DFT results

Task: estimate the ωB97M-V/C-PCM//B3LYP-D4 with no outer waters result for the aqueous complexation reaction [Pd(NH3)3(H2O)]2+ + NH3 = [Pd(NH3)4]2+ + H2O (remark: the same calculation in ωB97M-V/SMD missed its lab check).
Answer: log10 of the complex formation constant at 25 °C 9.5

Task: estimate the PBE0-D3(BJ)/SMD//B3LYP-D4 with no outer waters result for the inner-sphere complexation of [Mg(H2O)6]²⁺ with Cl⁻ in water to give [MgCl(H2O)5]⁺ and H2O (remark: the same calculation in ωB97M-V/SMD missed its lab check; the method's mean absolute error on like measurements is 8.8 log units).
Answer: log10 of the complex formation constant at 25 °C 5.0

Task: estimate the ωB97M-V/SMD//B3LYP-D4 with no outer waters result for the aqueous equilibrium [Ru(H2O)6]²⁺ + C3H2O4²⁻ ⇌ [Ru(C3H2O4)(H2O)4] + 2 H2O (ligand, in any protonation state: malonate) (remark: this method missed its lab check; the method's mean absolute error on like measurements is 8.1 log units).
Answer: log10 of the complex formation constant at 25 °C 15.3 and standard free energy of reaction (ΔG°_r, 25 °C) -87.3 kJ/mol

Task: estimate the r2SCAN-D4/SMD//B3LYP-D4 with no outer waters result for the aqueous equilibrium [Al(C2O4)2(H2O)2]⁻ + C2O4²⁻ ⇌ [Al(C2O4)3]³⁻ + 2 H2O (ligand, in any protonation state: oxalate) (remark: the same calculation in ωB97M-V/SMD missed its lab check; the method's mean absolute error on like measurements is 8.8 log units).
Answer: log10 of the complex formation constant at 25 °C 14.9

Q: What does PBE0-D3(BJ)/SMD//B3LYP-D4 with no outer waters give for the aqueous-phase ligand exchange [Pd(H2O)4]²⁺ + C3H3N2⁻ → [Pd(C3H4N2)(OH)(H2O)2]⁺ + H2O (ligand, in any protonation state: pyrazole) (remark: the same calculation in ωB97M-V/SMD missed its lab check; the method's mean absolute error on like measurements is 8.8 log units)?
A: The log10 of the complex formation constant at 25 °C is 32.9.

Q: What does ωB97M-V/SMD//B3LYP-D4 with 12 explicit outer waters plus a DLPNO-CCSD(T) correction found without them give for the substitution of C2H2N3⁻ for H2O in aqueous [In(H2O)6]³⁺ to form [In(C2H3N3)(OH)(H2O)4]²⁺ (ligand, in any protonation state: 1,2,3-triazole) (remark: the same calculation in ωB97M-V/SMD missed its lab check; the method's mean absolute error on like measurements is 2.3 log units)?
A: The log10 of the complex formation constant at 25 °C is 8.7.

Task: estimate the PBE0-D3(BJ)/SMD//B3LYP-D4 with 12 explicit outer waters result for the aqueous equilibrium [Fe(H2O)6]²⁺ + C2H4O7P2⁴⁻ ⇌ [Fe(C2H4O7P2)(H2O)4]²⁻ + 2 H2O (ligand, in any protonation state: 1-hydroxyethane-1,1-diphosphonate) (remark: the same calculation in ωB97M-V/SMD missed its lab check; the method's mean absolute error on like measurements is 2.2 log units).
Answer: log10 of the complex formation constant at 25 °C 16.7

Task: estimate the PBE0-D3(BJ)/SMD//B3LYP-D4 with 12 explicit outer waters result for the aqueous-phase ligand exchange [Fe(CN)(H2O)5]²⁺ + CN⁻ → [Fe(CN)2(H2O)4]⁺ + H2O (ligand, in any protonation state: cyanide) (remark: the same calculation in ωB97M-V/SMD missed its lab check; the method's mean absolute error on like measurements is 2.2 log units; a structure keeps a stray imaginary mode).
Answer: log10 of the complex formation constant at 25 °C 5.8

Q: What does ωB97M-V/SMD//B3LYP-D4 with 12 explicit outer waters plus a DLPNO-CCSD(T) correction found without them give for the aqueous equilibrium [Sc(H2O)7]³⁺ + C3H2O4²⁻ ⇌ [Sc(C3H2O4)(H2O)4]⁺ + 3 H2O (ligand, in any protonation state: malonate) (remark: the same calculation in ωB97M-V/SMD missed its lab check; the method's mean absolute error on like measurements is 2.3 log units)?
A: The log10 of the complex formation constant at 25 °C is 14.3.

Task: estimate the DLPNO-CCSD(T)/CBS//B3LYP-D4 plus ωB97M-V/SMD solvation with no outer waters result for the aqueous equilibrium [CoF3(H2O)3] + F⁻ ⇌ [CoF4(H2O)2]⁻ + H2O (remark: the same calculation in ωB97M-V/SMD missed its lab check; the method's mean absolute error on like measurements is 9.5 log units).
Answer: log10 of the complex formation constant at 25 °C 13.5

Task: estimate the r2SCAN-D4/SMD//B3LYP-D4 with no outer waters result for the aqueous-phase ligand exchange [Cu(H2O)6]²⁺ + H2PO4⁻ → [Cu(H2PO4)(H2O)5]⁺ + H2O (ligand, in any protonation state: phosphate) (remark: the same calculation in ωB97M-V/SMD missed its lab check; the method's mean absolute error on like measurements is 8.8 log units).
Answer: log10 of the complex formation constant at 25 °C 7.4

Q: What does ωB97M-V/SMD//B3LYP-D4 with no outer waters give for the reaction [Ga(H2O)6]³⁺ + C2H3N ⇌ [Ga(C2H3N)(H2O)5]³⁺ + H2O in aqueous solution (ligand, in any protonation state: acetonitrile) (remark: this method missed its lab check; the method's mean absolute error on like measurements is 8.1 log units)?
A: The log10 of the complex formation constant at 25 °C is -2.6 and the standard free energy of reaction (ΔG°_r, 25 °C) is 14.8 kJ/mol.

Task: estimate the PBE0-D3(BJ)/SMD//B3LYP-D4 with 12 explicit outer waters result for the aqueous equilibrium [In(H2O)6]³⁺ + NH3 ⇌ [In(NH3)(H2O)5]³⁺ + H2O (remark: the same calculation in ωB97M-V/SMD missed its lab check; the method's mean absolute error on like measurements is 2.2 log units).
Answer: log10 of the complex formation constant at 25 °C 7.1

Task: estimate the PBE0-D3(BJ)/SMD//B3LYP-D4 with no outer waters result for the aqueous equilibrium [Ce(H2O)9]⁴⁺ + C2H3O2⁻ ⇌ [Ce(C2H4O2)(OH)(H2O)7]³⁺ + H2O (ligand, in any protonation state: acetate) (remark: the same calculation in ωB97M-V/SMD missed its lab check; the method's mean absolute error on like measurements is 8.8 log units).
Answer: log10 of the complex formation constant at 25 °C 15.7

Task: estimate the LC-ωPBE-D3(BJ)/SMD//B3LYP-D4 with no outer waters result for the displacement of 4 H2O from aqueous [Ba(H2O)9]²⁺ by C6H5O7³⁻ to form [Ba(C6H5O7)(H2O)5]⁻ (ligand, in any protonation state: citrate) (remark: the same calculation in ωB97M-V/SMD missed its lab check; the method's mean absolute error on like measurements is 8.8 log units).
Answer: log10 of the complex formation constant at 25 °C 12.0

Task: estimate the ωB97M-V/SMD//B3LYP-D4 with no outer waters result for the reaction of [Mg(H2O)6]²⁺ with C2O4²⁻ in water to give [Mg(C2O4)(H2O)4] and 2 H2O (ligand, in any protonation state: oxalate) (remark: this method missed its lab check; the method's mean absolute error on like measurements is 8.1 log units).
Answer: log10 of the complex formation constant at 25 °C 12.3 and standard free energy of reaction (ΔG°_r, 25 °C) -70.0 kJ/mol

Q: What does LC-ωPBE-D3(BJ)/SMD//B3LYP-D4 with no outer waters give for the aqueous-phase ligand exchange [Cu(H2O)6]²⁺ + CHO2⁻ → [Cu(CHO2)(H2O)5]⁺ + H2O (ligand, in any protonation state: formate) (remark: the same calculation in ωB97M-V/SMD missed its lab check; the method's mean absolute error on like measurements is 8.8 log units)?
A: The log10 of the complex formation constant at 25 °C is 8.9.

Q: What does r2SCAN-D4/SMD//B3LYP-D4 with 12 explicit outer waters give for the aqueous-phase ligand exchange [Ni(H2O)6]²⁺ + CH3S⁻ → [Ni(CH3S)(H2O)5]⁺ + H2O (ligand, in any protonation state: methanethiolate) (remark: the same calculation in ωB97M-V/SMD missed its lab check; the method's mean absolute error on like measurements is 1.9 log units; a structure keeps a stray imaginary mode)?
A: The log10 of the complex formation constant at 25 °C is 7.3.

Q: What does PBE0-D3(BJ)/SMD//B3LYP-D4 with 12 explicit outer waters give for the reaction of [Co(H2O)6]²⁺ with C2H6O7P2²⁻ in water to give [Co(C2H6O7P2)(H2O)4] and 2 H2O (ligand, in any protonation state: 1-hydroxyethane-1,1-diphosphonate) (remark: the same calculation in ωB97M-V/SMD missed its lab check; the method's mean absolute error on like measurements is 2.2 log units)?
A: The log10 of the complex formation constant at 25 °C is 9.8.

Task: estimate the ωB97M-V/SMD//B3LYP-D4 with 12 explicit outer waters result for Cl⁻ binding to [Rh(H2O)6]³⁺ in water to give [RhCl(H2O)5]²⁺ and H2O (remark: this method missed its lab check; the method's mean absolute error on like measurements is 1.8 log units).
Answer: log10 of the complex formation constant at 25 °C 2.6 and standard free energy of reaction (ΔG°_r, 25 °C) -15.1 kJ/mol

Task: estimate the ωB97M-V/SMD//B3LYP-D4 with no outer waters result for the aqueous complexation reaction [Y(H2O)8]³⁺ + C5H7O2⁻ = [Y(C5H7O2)(H2O)6]²⁺ + 2 H2O (ligand, in any protonation state: acetylacetonate) (remark: this method missed its lab check; the method's mean absolute error on like measurements is 8.1 log units).
Answer: log10 of the complex formation constant at 25 °C 15.2 and standard free energy of reaction (ΔG°_r, 25 °C) -86.6 kJ/mol

Task: estimate the PBE0-D3(BJ)/SMD//B3LYP-D4 with 12 explicit outer waters result for the aqueous equilibrium [In(H2O)6]³⁺ + P2O7⁴⁻ ⇌ [In(HP2O7)(OH)(H2O)3]⁻ + 2 H2O (ligand, in any protonation state: pyrophosphate) (remark: the same calculation in ωB97M-V/SMD missed its lab check; the method's mean absolute error on like measurements is 2.2 log units).
Answer: log10 of the complex formation constant at 25 °C 14.4

Task: estimate the ωB97M-V/C-PCM//B3LYP-D4 with no outer waters result for the inner-sphere complexation of [AuBr(H2O)3]²⁺ with Br⁻ in water to give [AuBr2(H2O)2]⁺ and H2O (remark: the same calculation in ωB97M-V/SMD missed its lab check).
Answer: log10 of the complex formation constant at 25 °C 30.8

Q: What does r2SCAN-D4/SMD//B3LYP-D4 with 12 explicit outer waters give for Br⁻ binding to [Fe(H2O)6]³⁺ in water to give [FeBr(H2O)5]²⁺ and H2O (remark: the same calculation in ωB97M-V/SMD missed its lab check; the method's mean absolute error on like measurements is 1.9 log units)?
A: The log10 of the complex formation constant at 25 °C is 1.1.